First-principles data

According to LDA, Sc5TiN6 (P-3m1) has a density of states N(E) averaged over approximately EF ± 0.4 eV of 0.143 states/eV per atom.
At the PBEsol level, AgCu3As4S4 (Pm) (-2% biaxial strain in the (001) plane) shows a density of states N(E) averaged over approximately EF ± 0.4 eV of 0.100 states/eV per atom, an energy difference ΔE with respect to the unstrained lattice of 6.354 meV atom⁻¹ and an average in-plane stress (σxx + σyy)/2 (tensile > 0) of -2.526 GPa.
According to r²SCAN, CNTi₂V₂ (No. 12) (under biaxial strain of -0.5% in the (001) plane) has a density of states N(E) averaged over approximately EF ± 0.4 eV of 0.592 states/eV per atom, an energy difference ΔE with respect to the unstrained lattice of 0.934 meV atom⁻¹ and an average in-plane stress (σxx + σyy)/2 (tensile > 0) of -2.443 GPa.
At the PBE level, HfNb₂O₉Pb₃ (No. 65) (uniaxial strain ε = +1% along [010]) shows a density of states N(E) averaged over approximately EF ± 0.4 eV of 0.323 states/eV per atom, an energy difference ΔE with respect to the unstrained lattice of 0.568 meV atom⁻¹ and an axial stress under uniaxial loading (tensile positive) of 1.461 GPa.
According to PBEsol, NiPd₅Te₆ (No. 164) has a density of states N(E) averaged over approximately EF ± 0.4 eV of 0.581 states/eV per atom.
At the PBE level, Co₂Ni₂Si₅Ti₃ (No. 25) (under biaxial strain of +3% in the (001) plane) shows a density of states N(E) averaged over approximately EF ± 0.4 eV of 0.466 states/eV per atom, an energy difference ΔE with respect to the unstrained lattice of 19.14 meV atom⁻¹ and an average in-plane stress (σxx + σyy)/2 (tensile > 0) of 6.917 GPa.
According to LDA, SSe₇Sn₂Zr₂ (No. 8) (remark: doubtful) has a density of states N(E) averaged over approximately EF ± 0.4 eV of 0.268 states/eV per atom.
At the PBE level, GeNbSi₃Ti (No. 21) (with the lattice vectors of TiZrGeSi₃) shows a density of states N(E) averaged over approximately EF ± 0.4 eV of 0.323 states/eV per atom.
At the r2SCAN+rVV10 level, Pt₂SSe₇V₂ (No. 156) shows a density of states N(E) averaged over approximately EF ± 0.4 eV of 0.485 states/eV per atom, a spin polarization around the Fermi energy of 69.03 % and a largest local spin magnetic moment μ_spin of 1.628 μB.
At the PBEsol level, O₄PTi (No. 63) (under biaxial strain of +1% in the (010) plane) (remark: doubtful) shows a density of states N(E) averaged over approximately EF ± 0.4 eV of 0.275 states/eV per atom.
At the PBE level, BaPb3 (R-3m) (+0.75% shear strain between [0001] and [11-20]) shows a density of states N(E) averaged over approximately EF ± 0.4 eV of 0.538 states/eV per atom, an energy difference ΔE with respect to the unstrained lattice of 0.106 meV atom⁻¹ and a shear stress of 0.126 GPa.
According to PBE+D3(BJ), MoSeTe (No. 11) ((001) plane strained biaxially by +1.6%, remaining dimensions unchanged) has a density of states N(E) averaged over approximately EF ± 0.4 eV of 0.369 states/eV per atom, an energy difference ΔE with respect to the unstrained lattice of 6.527 meV atom⁻¹ and an average in-plane stress (σxx + σyy)/2 (tensile > 0) of 2.928 GPa.